At the G0W0 from r²SCAN, before the exciton level, TiSn2O4 in No. 135 shows a computed QP gap Eg (G₀W₀, no e–h interaction) of 2.47 eV.